First-principles data

According to r2SCAN ΔSCF on r2SCAN+rVV10 geometries, a Cl atom (bonded to Ta, and to 2 Rh of the surface; one of 2 alike) of intact adsorbed TaCl5 on uncovered (111) face of rhodium (coverage 1.01 × 10¹⁴ cm⁻²) (remark: not checked against measurements) has a core-level Cl 2p3/2 binding-energy shift (relative to Cl bonded to Ta in gaseous TaCl5, a mean over 5 such atoms, after adding the adsorbate-free surface's work function) of -2.12 eV, an initial-state part of the Cl 2p3/2 shift (relative to Cl bonded to Ta in gaseous TaCl5, a mean over 5 such atoms, after adding the adsorbate-free surface's work function) of 0.64 eV and a final-state (screening) part of the Cl 2p3/2 shift (relative to Cl bonded to Ta in gaseous TaCl5, a mean over 5 such atoms, after adding the adsorbate-free surface's work function) of -2.76 eV.
At the RPBE ΔSCF on r2SCAN+rVV10 geometries level, a Cl atom (in Cl4Ta; bonded to Ta) of reacted TaCl5 (split into Cl4Ta (on Si and Ti) and Cl (on Ti)) on pristine C54 TiSi$_{2}$(001) (coverage 0.64 × 10¹⁴ cm⁻²) (remark: not checked against measurements; the thin slab distorts; the surface is metastable, as it has a lower form; other products may be lower) shows a core-level Cl 2p3/2 binding-energy shift (relative to Cl bonded to Ta in gaseous TaCl5, a mean over 5 such atoms, after adding the adsorbate-free surface's work function) of -3.40 eV.
At the RPBE ΔSCF on r2SCAN+rVV10 geometries level, a Cl atom (bonded to 3 Pt of the surface) of the adsorbed product of the step SiCl4 → SiCl3* + Cl* on uncovered (111) face of platinum (coverage 0.94 × 10¹⁴ cm⁻²) (remark: not checked against measurements; the program warned about the relaxation's electronic state; the product may have lower forms) shows a core-level Cl 2p3/2 binding-energy shift (relative to Cl bonded to Si in gaseous SiCl4, after adding the adsorbate-free surface's work function) of -2.56 eV.
At the HSE06 ΔSCF on r2SCAN+rVV10 geometries level, a Cl atom (bonded to 2 Hf of the surface; Cl-surface Hf 2.51 to 2.79 Å) of reacted Si2Cl6 (split into Cl4Si2 (on O) and 2 × Cl (on Hf)) on bare monoclinic HfO2(001) (coverage 0.95 per nm²) (remark: not checked against measurements; the surface is metastable, as it has a lower form; other products may be lower) shows a core-level Cl 2p3/2 binding-energy shift (relative to Cl bonded to Si in gaseous Si2Cl6) of -1.56 eV.
According to PBEsol ΔSCF on r2SCAN+rVV10 geometries, a Cl atom (in C6H18BiClSbSi2; bonded to Bi; accepting an H bond from O) of the adsorbed product of the step O-BiCl2* + Sb(SiMe3)3 → O-BiCl(Sb(SiMe3)2)* + SiMe3Cl (earlier: BiCl3 binds at O-H and loses Cl as HCl) on α-cristobalite SiO2(101) with 4.9 single silanols per nm² (coverage 0.61 per nm²) (remark: not checked against measurements; the product may have lower forms; less sure, as electrons probably drifted into a level that the hole pulls down) has a core-level Cl 2p3/2 binding-energy shift (relative to Cl bonded to Bi in gaseous BiCl3) of -1.37 eV.
According to r2SCAN ΔSCF on r2SCAN+rVV10 geometries, a Cl atom (bonded to Hf; Cl-Hf 2.37 Å; one of 2 alike) of intact adsorbed HfCl4 on clean Si(111)-(2×2) adatom–rest-atom surface (coverage 0.65 × 10¹⁴ cm⁻²) (remark: not checked against measurements; the real surface's full reconstruction is left out; partly dissociated, with a bond stretched by over 18%; at best metastable, as a reacted form is lower) has a core-level Cl 2p3/2 binding-energy shift (relative to Cl bonded to Hf in gaseous HfCl4) of -2.61 eV, an initial-state part of the Cl 2p3/2 shift (relative to Cl bonded to Hf in gaseous HfCl4) of -0.76 eV and a final-state (screening) part of the Cl 2p3/2 shift (relative to Cl bonded to Hf in gaseous HfCl4) of -1.85 eV.
According to RPBE ΔSCF on r2SCAN+rVV10 geometries, a Cl atom (in Cl4W; bonded to W) of reacted WCl6 (split into Cl4W (on Ru) and 2 × Cl (on Ru)) on uncovered (0001) face of ruthenium (coverage 0.99 × 10¹⁴ cm⁻²) (remark: not checked against measurements; other products may be lower) has a core-level Cl 2p3/2 binding-energy shift (relative to Cl bonded to W in gaseous WCl6, after adding the adsorbate-free surface's work function) of -2.55 eV.
According to PBEsol ΔSCF on r2SCAN+rVV10 geometries, a Cl atom (bonded to Hf; accepting an H bond from O; one of 2 alike) of intact adsorbed HfCl4 on hydroxylated α-Al$_{2}$O$_{3}$(0001) surface with 5.1 terminal and 5.1 bridging OH groups per nm² (coverage 0.73 × 10¹⁴ cm⁻²) (remark: not checked against measurements; a bond of the surface opens) has a core-level Cl 2p3/2 binding-energy shift (relative to Cl bonded to Hf in gaseous HfCl4) of -1.34 eV.
According to r2SCAN ΔSCF on r2SCAN+rVV10 geometries, a Cl atom (in Cl4W; bonded to W, and to Co of the surface; one of 2 alike) of reacted WCl6 (split into Cl4W (on Co) and 2 × Cl (on Co)) on bare Co(0001) (coverage 1.19 per nm²) (remark: not checked against measurements; other products may be lower) has a core-level Cl 2p3/2 binding-energy shift (relative to Cl bonded to W in gaseous WCl6, after adding the adsorbate-free surface's work function) of -2.29 eV, an initial-state part of the Cl 2p3/2 shift (relative to Cl bonded to W in gaseous WCl6, after adding the adsorbate-free surface's work function) of -0.13 eV and a final-state (screening) part of the Cl 2p3/2 shift (relative to Cl bonded to W in gaseous WCl6, after adding the adsorbate-free surface's work function) of -2.16 eV.
At the HSE06 ΔSCF on r2SCAN+rVV10 geometries level, a Cl atom (bonded to Hf; accepting an H bond from N; one of 2 alike) of intact adsorbed HfCl4 on GaN(10-10), with one NH2 on each top Ga and one H on each top N (coverage 1.01 per nm²) (remark: not checked against measurements) shows a core-level Cl 2p3/2 binding-energy shift (relative to Cl bonded to Hf in gaseous HfCl4) of -3.41 eV.
According to r2SCAN ΔSCF on r2SCAN+rVV10 geometries, a Cl atom (bonded to 3 W of the surface; one of 2 alike) of the adsorbed product of the step WCl4* → WCl3* + Cl* (earlier: WCl5 dissociates at its bond to Cl) on uncovered (110) face of tungsten (coverage 0.88 × 10¹⁴ cm⁻²) (remark: not checked against measurements; the product may have lower forms) has a core-level Cl 2p3/2 binding-energy shift (relative to Cl bonded to H in gaseous HCl, after adding the adsorbate-free surface's work function) of -2.89 eV, an initial-state part of the Cl 2p3/2 shift (relative to Cl bonded to H in gaseous HCl, after adding the adsorbate-free surface's work function) of 1.50 eV and a final-state (screening) part of the Cl 2p3/2 shift (relative to Cl bonded to H in gaseous HCl, after adding the adsorbate-free surface's work function) of -4.39 eV.
At the PBEsol ΔSCF on r2SCAN+rVV10 geometries level, a Cl atom (bonded to Ti of the surface) of reacted SiH3Cl (split into SiH3 (on N and Ti) and Cl (on Ti)) on clean (100) surface of TiN (coverage 0.86 × 10¹⁴ cm⁻²) (remark: not checked against measurements; other products may be lower) shows a core-level Cl 2p3/2 binding-energy shift (relative to Cl bonded to Si in gaseous SiH3Cl, after adding the adsorbate-free surface's work function) of -4.68 eV.
According to r2SCAN ΔSCF on r2SCAN+rVV10 geometries, a Cl atom (bonded to Al, and to Si of the surface) of intact adsorbed AlCl3 on Si$_{0.5}$Ge$_{0.5}$(100)-p(2×2) (clean, asymmetric-dimer model) (coverage 0.82 × 10¹⁴ cm⁻²) (remark: not checked against measurements; one random arrangement of the alloy) has a core-level Cl 2p3/2 binding-energy shift (relative to Cl bonded to Al in gaseous AlCl3) of -1.79 eV, an initial-state part of the Cl 2p3/2 shift (relative to Cl bonded to Al in gaseous AlCl3) of 0.75 eV and a final-state (screening) part of the Cl 2p3/2 shift (relative to Cl bonded to Al in gaseous AlCl3) of -2.54 eV.
According to RPBE ΔSCF on r2SCAN+rVV10 geometries, a Cl atom (in Cl3Si; bonded to Si; one of 3 alike) of the adsorbed product of the step SiCl4 → SiCl3* + Cl* on uncovered (111) face of aluminum (coverage 0.91 × 10¹⁴ cm⁻²) (remark: not checked against measurements; the product may have lower forms) has a core-level Cl 2p3/2 binding-energy shift (relative to Cl bonded to Si in gaseous SiCl4, after adding the adsorbate-free surface's work function) of -3.40 eV.
According to PBEsol ΔSCF on r2SCAN+rVV10 geometries, a Cl atom (bonded to Si, and to Mo of the surface; one of 2 alike) of intact adsorbed SiCl2 on uncovered (110) face of molybdenum (coverage 0.89 × 10¹⁴ cm⁻²) (remark: not checked against measurements; at best metastable, as a reacted form is lower) has a core-level Cl 2p3/2 binding-energy shift (relative to Cl bonded to Si in gaseous SiCl2, after adding the adsorbate-free surface's work function) of -2.46 eV.
At the r2SCAN ΔSCF on r2SCAN+rVV10 geometries level, a Cl atom (bonded to Ta of the surface; one of 3 alike) of reacted SnCl4 (split into Cl2Sn (on Ta) and 2 × Cl (on Ta)) on distorted cubic TaN(100) without adsorbates (coverage 0.65 × 10¹⁴ cm⁻²) (remark: not checked against measurements; the thin slab distorts; the surface is metastable, as it has a lower form; the slab is probably too thin, so it may be 0.4 eV off; other products may be lower) shows a core-level Cl 2p3/2 binding-energy shift (relative to Cl bonded to Sn in gaseous SnCl4, after adding the adsorbate-free surface's work function) of -4.45 eV, an initial-state part of the Cl 2p3/2 shift (relative to Cl bonded to Sn in gaseous SnCl4, after adding the adsorbate-free surface's work function) of -2.20 eV and a final-state (screening) part of the Cl 2p3/2 shift (relative to Cl bonded to Sn in gaseous SnCl4, after adding the adsorbate-free surface's work function) of -2.25 eV.
At the r2SCAN ΔSCF on r2SCAN+rVV10 geometries level, a Cl atom (bonded to Si of the surface) of reacted SiH2Cl2 (split into ClH2Si (on N) and Cl (on Si)) on clean (10-10) surface of β-Si$_{3}$N$_{4}$ (coverage 0.76 × 10¹⁴ cm⁻²) (remark: not checked against measurements; other products may be lower) shows a core-level Cl 2p3/2 binding-energy shift (relative to Cl bonded to Si in gaseous SiH2Cl2) of -1.07 eV, an initial-state part of the Cl 2p3/2 shift (relative to Cl bonded to Si in gaseous SiH2Cl2) of 0.23 eV and a final-state (screening) part of the Cl 2p3/2 shift (relative to Cl bonded to Si in gaseous SiH2Cl2) of -1.30 eV.
According to PBEsol ΔSCF on r2SCAN+rVV10 geometries, a Cl atom (bonded to 2 Zn of the surface) of reacted HCl (split into Cl (on Zn) and H (on O)) on bare wurtzite ZnO(10-10) (coverage 0.75 per nm²) (remark: not checked against measurements; other products may be lower) has a core-level Cl 2p3/2 binding-energy shift (relative to Cl bonded to H in gaseous HCl) of -3.60 eV.
At the r2SCAN ΔSCF on r2SCAN+rVV10 geometries level, a Cl atom (in AlCl; bonded to Al; accepting an H bond from O) of the adsorbed product of the step O-H* + O-AlMeCl* → (O)2AlCl* + CH4 (earlier: AlMe2Cl monomer binds at O-H and loses Me as CH4) on a-InGaZnO$_{4}$ (6.9 OH/nm²) (coverage 0.86 × 10¹⁴ cm⁻²) (remark: not checked against measurements; one small patch, and a learned potential made the glass; the surface is metastable, as it has a lower form; the product may have lower forms) shows a core-level Cl 2p3/2 binding-energy shift (relative to Cl bonded to Al in gaseous AlMe2Cl) of -1.97 eV, an initial-state part of the Cl 2p3/2 shift (relative to Cl bonded to Al in gaseous AlMe2Cl) of -0.85 eV and a final-state (screening) part of the Cl 2p3/2 shift (relative to Cl bonded to Al in gaseous AlMe2Cl) of -1.12 eV.
According to RPBE ΔSCF on r2SCAN+rVV10 geometries, a Cl atom (in ClMoO2; bonded to Mo) of the adsorbed product of the step MoO2Cl2 → MoO2Cl* + Cl* on uncovered (111) face of nickel (coverage 1.20 × 10¹⁴ cm⁻²) (remark: not checked against measurements; the product may have lower forms) has a core-level Cl 2p3/2 binding-energy shift (relative to Cl bonded to Mo in gaseous MoO2Cl2, after adding the adsorbate-free surface's work function) of -3.06 eV.
At the r2SCAN ΔSCF on r2SCAN+rVV10 geometries level, a Cl atom (in BCl2; bonded to B; one of 2 alike) of reacted BCl3 (split into BCl2 (on C) and Cl (on C)) on bare diamond(100) with an (2×1) reconstruction of symmetric dimers (coverage 0.99 × 10¹⁴ cm⁻²) (remark: not checked against measurements; other products may be lower) shows a core-level Cl 2p3/2 binding-energy shift (relative to Cl bonded to B in gaseous BCl3) of -1.33 eV, an initial-state part of the Cl 2p3/2 shift (relative to Cl bonded to B in gaseous BCl3) of 0.32 eV and a final-state (screening) part of the Cl 2p3/2 shift (relative to Cl bonded to B in gaseous BCl3) of -1.65 eV.
According to RPBE ΔSCF on r2SCAN+rVV10 geometries, a Cl atom (in Cl2HSi; bonded to Si) of reacted SiHCl3 (split into Cl2HSi (on Cu) and Cl (on Cu)) on uncovered (100) face of copper (coverage 0.99 × 10¹⁴ cm⁻²) (remark: not checked against measurements; other products may be lower) has a core-level Cl 2p3/2 binding-energy shift (relative to Cl bonded to Si in gaseous SiHCl3, after adding the adsorbate-free surface's work function) of -3.11 eV.
According to RPBE ΔSCF on r2SCAN+rVV10 geometries, a Cl atom (bonded to Hf, and to 3 Ta of the surface; one of 2 alike) of intact adsorbed HfCl4 on bare Ta(110) (coverage 0.81 per nm²) (remark: not checked against measurements; partly dissociated, with a bond stretched by over 18%) has a core-level Cl 2p3/2 binding-energy shift (relative to Cl bonded to Hf in gaseous HfCl4, after adding the adsorbate-free surface's work function) of -1.44 eV.
At the r2SCAN ΔSCF on r2SCAN+rVV10 geometries level, a Cl atom (in Cl4Si2; bonded to Si; one of 3 alike) of reacted Si2Cl6 (split into Cl4Si2 (on Cu and O) and 2 × Cl (on Cu)) on clean (111) surface of Cu$_{2}$O (coverage 0.81 × 10¹⁴ cm⁻²) (remark: not checked against measurements; another termination may be more stable; the surface is metastable, as it has a lower form; other products may be lower) shows a core-level Cl 2p3/2 binding-energy shift (relative to Cl bonded to Si in gaseous Si2Cl6) of -1.62 eV, an initial-state part of the Cl 2p3/2 shift (relative to Cl bonded to Si in gaseous Si2Cl6) of -0.31 eV and a final-state (screening) part of the Cl 2p3/2 shift (relative to Cl bonded to Si in gaseous Si2Cl6) of -1.31 eV.
According to HSE06 ΔSCF on r2SCAN+rVV10 geometries, a Cl atom (in Cl3Zr; bonded to Zr) of reacted ZrCl4 (split into Cl3Zr (on Ga and O) and Cl (on Ga)) on bare β-Ga2O3(010) (coverage 0.73 per nm²) (remark: not checked against measurements; the surface is metastable, as it has a lower form; other products may be lower) has a core-level Cl 2p3/2 binding-energy shift (relative to Cl bonded to Zr in gaseous ZrCl4) of -2.36 eV.
At the PBEsol ΔSCF on r2SCAN+rVV10 geometries level, a Cl atom (in Cl3Si; bonded to Si, and to Mg of the surface; Cl-Si 2.19 Å, Cl-surface Mg 2.67 Å; one of 2 alike) of the adsorbed product of the step Si2Cl6 → SiCl3* + SiCl3* (SiCl3 = trichlorosilyl) on bare MgO(100) (coverage 0.71 per nm²) (remark: not checked against measurements; the product may have lower forms) shows a core-level Cl 2p3/2 binding-energy shift (relative to Cl bonded to Si in gaseous Si2Cl6) of -3.16 eV.
At the PBEsol ΔSCF on r2SCAN+rVV10 geometries level, a Cl atom (bonded to Mo, and to Ir of the surface; Cl-Mo 2.64 Å, Cl-surface Ir 2.43 Å) of intact adsorbed MoOCl4 on Ir(111), with a quarter layer of O in fcc hollows (2×2) (coverage 0.98 per nm²) (remark: not checked against measurements; at best metastable, as a reacted form is lower) shows a core-level Cl 2p3/2 binding-energy shift (relative to Cl bonded to Mo in gaseous MoOCl4, after adding the adsorbate-free surface's work function) of -2.11 eV.
According to PBEsol ΔSCF on r2SCAN+rVV10 geometries, a Cl atom (bonded to Si of the surface; one of 2 alike) of reacted TaCl5 (split into Cl3Ta (on Ni and Si) and 2 × Cl (on Si)) on clean NiSi(010) surface (indexed in Pnma with b as the shortest axis) (coverage 0.89 × 10¹⁴ cm⁻²) (remark: not checked against measurements; the thin slab distorts; the surface is metastable, as it has a lower form; other products may be lower) has a core-level Cl 2p3/2 binding-energy shift (relative to Cl bonded to Ta in gaseous TaCl5, a mean over 5 such atoms, after adding the adsorbate-free surface's work function) of -2.60 eV.
At the HSE06 ΔSCF on r2SCAN+rVV10 geometries level, a Cl atom (bonded to Si; accepting an H bond from N; one of 2 alike) of intact adsorbed SiH2Cl2 on AlN(10-10) slab with each top Al terminated by a single NH$_{2}$ and each top N by a single H (coverage 1.08 × 10¹⁴ cm⁻²) (remark: not checked against measurements; partly dissociated, with a bond stretched by over 18%) shows a core-level Cl 2p3/2 binding-energy shift (relative to Cl bonded to Si in gaseous SiH2Cl2) of -4.81 eV.
At the r2SCAN ΔSCF on r2SCAN+rVV10 geometries level, a Cl atom (bonded to Si, and to Zr of the surface; accepting an H bond from O) of intact adsorbed SiH2Cl2 on hydroxylated monoclinic ZrO2(-111), with 4.5 bridging OH per nm² (coverage 0.75 per nm²) (remark: not checked against measurements; at best metastable, as a reacted form is lower; a bond of the surface opens) shows a core-level Cl 2p3/2 binding-energy shift (relative to Cl bonded to Si in gaseous SiH2Cl2) of -3.35 eV, an initial-state part of the Cl 2p3/2 shift (relative to Cl bonded to Si in gaseous SiH2Cl2) of -1.51 eV and a final-state (screening) part of the Cl 2p3/2 shift (relative to Cl bonded to Si in gaseous SiH2Cl2) of -1.84 eV.
At the HSE06 ΔSCF on r2SCAN+rVV10 geometries level, a Cl atom (in Cl3Zr; bonded to Zr; accepting an H bond from O; one of 3 alike) of the adsorbed product of the step O-H* + ZrCl4 → O-ZrCl3* + HCl on hydroxylated anatase TiO$_{2}$(001) at a terminal OH coverage of 4.7 nm⁻² (coverage 0.78 × 10¹⁴ cm⁻²) (remark: not checked against measurements; the real surface's full reconstruction is left out; the product may have lower forms) shows a core-level Cl 2p3/2 binding-energy shift (relative to Cl bonded to Zr in gaseous ZrCl4) of -1.85 eV.
At the PBEsol ΔSCF on r2SCAN+rVV10 geometries level, a Cl atom (bonded to Al; accepting an H bond from N; one of 3 alike) of intact adsorbed AlCl3 on a-Si$_{2}$N$_{2}$O whose surface holds 1.7 NH$_{2}$, 3.4 OH and 3.4 NH per nm² (coverage 0.85 × 10¹⁴ cm⁻²) (remark: not checked against measurements; one small patch, and a learned potential made the glass; the surface is metastable, as it has a lower form; a bond of the surface opens) shows a core-level Cl 2p3/2 binding-energy shift (relative to Cl bonded to Al in gaseous AlCl3) of -3.15 eV.